| Crystal | Space group | System | Theory | Result |
|---|---|---|---|---|
| Al3B2As5 | R3m, No. 160 | - | DFT-PBEsol | electron effective mass 0.23 m_e |
| ordered AlTe0.5Se0.5 | P3m1, No. 156 | - | rev-vdW-DF2 | volume 28 Å³/atom |
| ZrVN2 | P-6m2, No. 187 | using the ZrTiN2 cell parameters | r2SCAN+rVV10 | calculated band gap 0.0 eV |
| Y2ScAlO6 | P4/mmm, No. 123 | - | DFT-PBEsol | calculated band gap 2.4 eV |
| delafossite PdCoO2 | R-3m, No. 166 | -0.5% uniaxial strain parallel to [11-20] | DFT-PBEsol | volume 10 Å³/atom |
| Sr4Sb2O | I4/mmm, No. 139 | using the Ba4Sb2O cell parameters | HSE06@PBE | calculated band gap 1.7 eV |
| Fe2Sb | P4/nmm, No. 129 | - | DFT (r2SCAN) | density 7.949 g/cm³; mean distance to the nearest neighbour 2.550 Å; lattice constant a 4.020 Å; lattice constant c 6.035 Å; mean distance from the Fe site to its first shell of neighbours 2.677 Å |
| ordered W0.75Mo0.25Se1.25Te0.75 | P3m1, No. 156 | - | rev-vdW-DF2 | lattice constant a 3.386 Å; lattice constant c 26.95 Å; density 8.841 g/cm³; mean distance to the nearest neighbour 2.611 Å; shortest distance from W to its first shell of neighbours 2.563 Å; longest distance from W to its first shell of neighbours 2.716 Å |